Calculated properties

When the (110) surface of CsKS [F-43m] (8.2 Å film) is calculated with HSE06@PBE, the EA is 1.4 eV. We ran PBEsol on tetragonal Ba₂Pd₄PNSb₂ [P4mm] (remark: doubtful: the cell and its end members may not have kept one structure) and found that its mixing energy relative to BaPd₂PSb and BaPd₂NSb in the P4mm structure is 33.52 meV/atom. When a (112̄0)-oriented surface of trigonal InGaAlN₃ [P3m1] (6.6 Å thick film) is calculated with PBE, the valence band maximum below the vacuum level is 5.4 eV. We ran PBE on MgZnSe2 [R3m] and found that its C13 is 30.79 GPa, its C33 is 90.00 GPa and its C44 is 16.77 GPa. We ran PBE on the (110) surface of zinc-blende CdS [F-43m] (6.2 Å film) and found that its EA is 4.0 eV. Measurements on CdS (P63mc) find an electron affinity of 4.5 eV (n-type). We ran r2SCAN on a (100)-oriented surface of orthorhombic Co₂NiSi₆ [Immm] (7.6 Å thick film) and found that its electronic density of states near the Fermi level (within about 0.2 eV) is 0.500 states/eV per atom. We ran PBEsol on a (112̄0)-oriented surface of WC-type niobium(III) nitride [P6̄m2] (8.8 Å thick film) and found that its surface energy γ is 3.2 J m-2. We ran PBEsol on a neutral Cu interstitial in WO3 [Cmmm] (under +0.75% of biaxial strain in the (110) plane, 32-atom cell, W-rich) (remark: doubtful) and found that its defect formation energy is 0.8 eV.